r²SCAN predicts that Sr3CaCu2O6 in Cm has an electron effective mass along [010] of 0.78 m_e and an effective mass of electrons at an angle of 2° to the crystallographic a axis of 5.5 m_e. r²SCAN predicts that MgTe6O13 in R-3 has an in-plane (ab) electron effective mass of 4.1 m_e and an electron effective mass along the c axis of 5.7 m_e. r²SCAN predicts that Ba2ZnF6 in P2_1/c, monoclinic has an electron effective mass m_e* at 18° to [10−1] of 0.52 m_e and an electron mass transverse to that direction of 0.54 m_e. r²SCAN+rVV10 predicts that C22H34N2Ni2O20 in P-1 has an effective mass of electrons at an angle of 4° to the crystallographic a axis of 6.7 m_e, an electron effective mass m_e* at 17° to [01−1] of 9.8 m_e and an electron mass 19° off the ab-plane normal of 19 m_e. r²SCAN predicts that BaHfSi2O7 in C2, monoclinic has an electron effective mass m_e* at 17° to [101] of 1.4 m_e, an electron effective mass m_e* at 7° to [10−1] of 2.6 m_e and an electron effective mass along [010] of 4.8 m_e. r²SCAN+U predicts that MgVSiO5 in P1, triclinic has an electron effective mass along the c axis of 1.7 m_e and an effective mass of electrons at an angle of 13° to the crystallographic a axis of 26 m_e. r²SCAN+rVV10 predicts that K2MnSe2S in P-1, triclinic has an electron effective mass m_e* at 6° to [10−1] of 4.3 m_e, an electron effective mass m_e* at 13° to [110] of 10 m_e and an electron effective mass m_e* at 25° to [1−11] of 25 m_e. r²SCAN+rVV10 gives C8H12MnN10O2 in Cc, monoclinic an electron effective mass along [010] of 21 m_e, an electron effective mass m_e* at 2° to [10−1] of 29 m_e and an electron effective mass m_e* at 9° to [101] of 43 m_e. r²SCAN gives KTlReF6 in P-31c, trigonal an in-plane (ab) electron effective mass of 5.0 m_e and an electron effective mass along the c axis of 1.2 m_e. r²SCAN predicts that Gd3AlS6 in Cmc2_1, orthorhombic has an electron effective mass along the a axis of 0.84 m_e, an electron effective mass along [010] of 6.6 m_e and an electron effective mass along the c axis of 15 m_e. r²SCAN predicts that BiSnF5 in Cm, monoclinic has an electron effective mass along [010] of 0.72 m_e, an effective mass of electrons at an angle of 7° to the crystallographic a axis of 0.83 m_e and an electron mass 7° off the ab-plane normal of 4.2 m_e. r²SCAN+rVV10 predicts that SiSeS in Ima2, orthorhombic has an electron effective mass along the c axis of 0.60 m_e, an electron effective mass along [010] of 0.63 m_e and an electron effective mass along the a axis of 2.8 m_e. r²SCAN+rVV10 predicts that RbCaAs in P4/nmm, tetragonal has an in-plane (ab) electron effective mass of 0.24 m_e and an electron effective mass along the c axis of 0.34 m_e. r²SCAN+rVV10 predicts that CaEuH2I2 in P4mm, tetragonal has an in-plane (ab) electron effective mass of 0.58 m_e and an electron effective mass along the c axis of 0.43 m_e. r²SCAN+rVV10 gives AgPS4 in P-1, triclinic an electron effective mass m_e* at 18° to [1−1−1] of 0.37 m_e, an electron effective mass m_e* at 12° to [1−11] of 1.0 m_e and an effective mass of electrons in the [110] direction of 6.7 m_e. r²SCAN+rVV10 gives MgCd3Br8 in R-3m an in-plane (ab) electron effective mass of 0.30 m_e and an electron effective mass along the c axis of 0.34 m_e. r²SCAN predicts that Ta3P6TeO24 in R3, rhombohedral has an in-plane (ab) electron effective mass of 4.6 m_e and an electron effective mass along the c axis of 5.5 m_e. r²SCAN gives LiCmMo2O8 in I-4, tetragonal an in-plane (ab) electron effective mass of 1.8 m_e and an electron effective mass along the c axis of 9.6 m_e. r²SCAN+U predicts that Na3CoO3 in P-1, triclinic has an electron effective mass m_e* at 2° to [01−1] of 2.3 m_e, an electron effective mass along the a axis of 3.2 m_e and an electron effective mass m_e* at 6° to [011] of 28 m_e. r²SCAN+rVV10 gives NbOF3 in Immm, orthorhombic an electron effective mass along the a axis of 0.24 m_e and an electron effective mass along [010] of 0.76 m_e. r²SCAN+rVV10 predicts that C10H8Br2CdI2N2 in P2_1/c, monoclinic has an effective mass of electrons at an angle of 17° to the crystallographic a axis of 5.1 m_e, an electron mass 17° off the ab-plane normal of 7.9 m_e and an electron effective mass along [010] of 27 m_e. r²SCAN predicts that Bi3In5S12 in C2/m, monoclinic has an electron effective mass along [010] of 0.41 m_e, an electron mass 7° off the c-axis of 1.6 m_e and an electron effective mass at 7° from the normal to the bc plane of 5.2 m_e. r²SCAN predicts that AgTaP2O6(P2O7) in P212121 has an electron effective mass along [010] of 5.8 m_e, an electron effective mass along the a axis of 10 m_e and an electron effective mass along the c axis of 30 m_e. r²SCAN gives Ca5Al2Ge2N8 in Pbcn an electron effective mass along the a axis of 0.38 m_e, an electron effective mass along the c axis of 0.38 m_e and an electron effective mass along [010] of 0.39 m_e.